r²SCAN+SOC gives Cu2SbTe [P-6m2] an energy of formation of 0.05 eV per atom.
DFT-r2SCAN gives LiSr2AuO4 [P4/mmm] an energy of formation of -2.12 eV per atom.
DFT (LDA) predicts that Rb4GaI5 [I4] (remark: doubtful: it includes the strain energy of another functional's geometry) has an energy of formation of -1.49 eV per atom.
DFT-PBEsol predicts that HgCd2S2Se [R3m] has an energy of formation of -0.48 eV per atom.
SCAN+rVV10 predicts that Cr2 Mo1 Ru1 [R-3m, no. 166] (remark: doubtful: it includes the strain energy of another functional's geometry) has an energy of formation of 0.26 eV per atom.
optB88-vdW gives Sc2 Si1 [Cmcm, no. 63] an energy of formation of -0.61 eV per atom.
MACE-MPA-0 (machine-learned potential) gives BaLu2O4 [Cmcm] an energy of formation of -3.46 eV per atom.
DFT-r2SCAN gives Sr2NiO3 [Immm] an energy of formation of -2.40 eV per atom.
PET-OMAD-S (machine-learned potential) gives Li4BaSb2 [R-3m] an energy of formation of -0.79 eV per atom.
DFT (LDA) predicts that Au1 Ge1 In2 Sr1 [I4mm, no. 107] has an energy of formation of -0.52 eV per atom.
TM predicts that As1 Cd4 Cs2 K2 P3 [Cm, no. 8] (remark: doubtful: it includes the strain energy of another functional's geometry) has an energy of formation of -0.31 eV per atom.
DFT-PBEsol gives HfTiAu2 [P4mm] an energy of formation of -0.52 eV per atom.
BEEF-vdW predicts that F10 Mo1 W1 [P-1, no. 2] has an energy of formation of -2.54 eV per atom.
WC predicts that Ga1 La2 Zn1 [P4/mmm, no. 123] has an energy of formation of -0.38 eV per atom.
DFT-r2SCAN gives N3 Si1 Ti4 [R-3m, no. 166] an energy of formation of -1.58 eV per atom.
DFT-HSE06 gives Al1 As2 Ga3 P2 [P3m1, no. 156] (remark: doubtful: it includes the strain energy of another functional's geometry) an energy of formation of -0.52 eV per atom.
AM05 gives LaCu2Zn2 [I4/mmm] an energy of formation of -0.20 eV per atom.
DFT-r2SCAN predicts that Ca1 Li1 Sb1 [I4/mmm, no. 139] has an energy of formation of -0.94 eV per atom.
vdW-DF3-opt2 predicts that Hf1 N3 Ta1 Zr1 [C2/c, no. 15] has an energy of formation of -1.69 eV per atom.
PET-OMAD-S (machine-learned potential) gives HfNbC2 [P4/mmm] an energy of formation of -0.85 eV per atom.
DFT-r2SCAN predicts that Ba3Mg3AsN2H3 [R3] has an energy of formation of -0.67 eV per atom.
SG4 gives Cd1 Hf1 N2 [I41/amd, no. 141] an energy of formation of -0.77 eV per atom.
DFT-HSE06 predicts that Mg1 Nb1 Ti2 [P4/mmm, no. 123] (remark: doubtful: it includes the strain energy of another functional's geometry) has an energy of formation of 0.12 eV per atom.
MACE-MPA-0 (machine-learned potential) predicts that Ca3 Ga2 O6 [I4/mmm, no. 139] has an energy of formation of -2.57 eV per atom.